crystal & symmetry & system & theory & remark & result \\
\hline
Cr$_{2}$NiScO$_{6}$ & R3 & - & r2SCAN & - & density of states N(E) averaged over approximately E$_{F}$ ± 0.2 eV 0.449 states/eV per atom; spin polarisation of the electronic states near the Fermi level 100 %; maximum atom-resolved spin moment 2.645 Bohr magnetons \\
GaAlCa$_{2}$N$_{2}$ & P4mm & in the unit cell of Ca$_{2}$InGaN$_{2}$ & LDA & doubtful: the k-mesh, or the interpolation on it, may be too coarse & density of states N(E) averaged over approximately E$_{F}$ ± 0.2 eV 0.142 states/eV per atom \\
Ag$_{2}$ScMg & P4/mmm & in the unit cell of MgYAg$_{2}$ & r2SCAN & - & density of states N(E) averaged over approximately E$_{F}$ ± 0.2 eV 0.586 states/eV per atom; mean Fermi speed 5.627 10⁵ m/s; Hill-averaged shear modulus G$_{H}$ 23.64 GPa; Young's modulus E in the Hill approximation 60.06 GPa; elastic stiffness c11 60.46 GPa; elastic stiffness c12 34.08 GPa \\
TiNiGe & P-62m & at 5 GPa & N12 & - & density of states N(E) averaged over approximately E$_{F}$ ± 0.2 eV 0.637 states/eV per atom \\
Co$_{2}$FeGe & P4/mmm & - & WC & - & density of states N(E) averaged over approximately E$_{F}$ ± 0.2 eV 0.781 states/eV per atom; mean Fermi speed 2.578 10⁵ m/s; spin polarisation of the electronic states near the Fermi level -55.14 %; maximum atom-resolved spin moment 2.688 Bohr magnetons \\
Ga$_{2}$ZnCu & Cmcm & - & optB88-vdW & - & density of states N(E) averaged over approximately E$_{F}$ ± 0.2 eV 0.250 states/eV per atom \\
FeB & P$\bar{6}$m2 & uniaxially strained by -0.75% along [1$\bar{1}$00] & LDA & - & density of states N(E) averaged over approximately E$_{F}$ ± 0.2 eV 0.426 states/eV per atom; mean Fermi speed 3.723 10⁵ m/s; E$_{strain}$ 0.663 meV per atom; σ (uniaxial, tension positive) -3.026 GPa \\
Cu6AlSn & P-6m2 & on the lattice of Cu6InSn & GAM & - & density of states N(E) averaged over approximately E$_{F}$ ± 0.2 eV 0.335 states/eV per atom \\